Calculated properties

## the reaction Mo((CH3)3CN)2(N(CH3)2)2* + O* → Mo(CH3C(CH2)(CH3)N)((CH3)3CN)(N(CH3)2)2* + OH* on Mo(110)
rev-vdW-DF2 results
remark: this method missed its lab check
activation barrier from reactants adsorbed at infinite separation: 1.59 eV

## the reaction cyclo[C(CH2)CHCHCHCH]* + O* → cyclo[C(CH)CHCHCHCH]* + OH* on Rh(111)
rev-vdW-DF2 results
remark: this method missed its lab check
activation barrier from reactants adsorbed at infinite separation: 1.66 eV

## Langmuir–Hinshelwood step from Ru(acac)3* and O* to Ru(CH3C(O)CHC(CH2)O)(acac)2* and OH* on Ru(10-11), acac: acetylacetonate
r2SCAN+rVV10//rev-vdW-DF2 results
remark: the same calculation in rev-vdW-DF2 missed its lab check; close to its periodic image, so may depend on the cell's size; the barrier may be too low, as DFT didn't follow the whole path
activation barrier from reactants adsorbed at infinite separation: 1.06 eV

## the reaction AlH3F* + TaF4* → TaHF4* + AlH2F* on Al-terminated Al3Ta(110)
rev-vdW-DF2 results
remark: this method missed its lab check; the saddle is mainly another motion than the bond's breaking
activation barrier from reactants adsorbed at infinite separation: 0.32 eV

## surface reaction CH3C(CH)O(ads) + O(ads) → CH3C(C)O(ads) + OH(ads) on Cu(111)
rev-vdW-DF2 results
remark: this method missed its lab check
activation barrier from reactants adsorbed at infinite separation: 1.23 eV

## reaction ZrCp2* + H* → Zr(Cp)* + CpH* on Si-terminated ZrSi2(021) (axes c < a < b)
rev-vdW-DF2 results
remark: this method missed its lab check; the path may rise further; only an estimate, as no saddle converged
activation barrier from reactants adsorbed at infinite separation: 1.87 eV

## surface reaction CH2CHCH(ads) + O(ads) → CHCHCH(ads) + OH(ads) on Co(0001)
optB88-vdW//rev-vdW-DF2 results
remark: the same calculation in rev-vdW-DF2 missed its lab check
activation barrier from reactants adsorbed at infinite separation: 1.12 eV

## step in which adsorbed MoF6 and adsorbed SiH3 react to give adsorbed MoF5 and adsorbed SiH3F on Si-terminated Mo3Si(110)
RPBE//rev-vdW-DF2 results
remark: DFT didn't follow the whole path; further bonds break past the saddle
activation barrier from reactants adsorbed at infinite separation: 1.07 eV

## reaction Ir(MeCp)(chd)* + O* → Ir(cyclo[CH2CHCHCHCHCH])(MeCp)* + OH* on Ir(111), chd: 1,3-cyclohexadiene
optB88-vdW//rev-vdW-DF2 results
remark: the same calculation in rev-vdW-DF2 missed its lab check
activation barrier from reactants adsorbed at infinite separation: 1.27 eV

## the reaction SiCl* + H* → HCl* + Si* on Si-terminated PtSi(011) (axes b < a < c)
rev-vdW-DF2 results
remark: this method missed its lab check
activation barrier from reactants adsorbed at infinite separation: 1.84 eV

## reaction Sc(acac)2* + H* → Sc(acac)* + Hacac* on Sc/Si-terminated ScSi(010) (axes c < a < b), Hacac: acetylacetone (enol), acac: acetylacetonate
rev-vdW-DF2 results
remark: this method missed its lab check; the program warned about an electronic state; the saddle is only one stage's, and another may be higher; DFT didn't follow the whole path
activation barrier from reactants adsorbed at infinite separation: 3.12 eV

## reaction CuCl* + Al* → AlCl* + Cu* on Al-terminated θ-CuAl2(001) precovered with 15.7 Al per nm², 1.46 nm² cell
RPBE//rev-vdW-DF2 results
remark: the surface itself rearranges; an adsorbed state may be short-lived; it may split as it lands; the barrier may be too low, as DFT didn't follow the whole path; only an estimate, as no saddle converged
activation barrier from reactants adsorbed at infinite separation: 0.41 eV

## *H2O + *Br → *HBr + *OH over Mo/N-terminated β-phase Mo2N(001)
rev-vdW-DF2 results
remark: this method missed its lab check; only an estimate, as no saddle converged; the top lies below the separated reactants or products
activation barrier from reactants adsorbed at infinite separation: 1.42 eV

## conversion of Ti(CH3CH(CH3)O)(NH) + H to Ti(NH) + CH3CH(CH3)OH (all species adsorbed) on the N/Ti termination of TiN(100)
RPBE//rev-vdW-DF2 results
remark: the saddle is only one stage's, and another may be higher; DFT didn't follow the whole path
activation barrier from reactants adsorbed at infinite separation: 1.86 eV

## surface reaction Al(C2H5)3* + TiCl4* → Al(C2H5)3Cl* + TiCl3* on the Al-terminated γ-TiAl(110) surface
optB88-vdW//rev-vdW-DF2 results
remark: the same calculation in rev-vdW-DF2 missed its lab check
activation barrier from reactants adsorbed at infinite separation: 0.98 eV

## surface reaction H2O(ads) + I(ads) → HI(ads) + OH(ads) on Al/Sc-terminated Al3Sc(111)
RPBE//rev-vdW-DF2 results
activation barrier from reactants adsorbed at infinite separation: 1.03 eV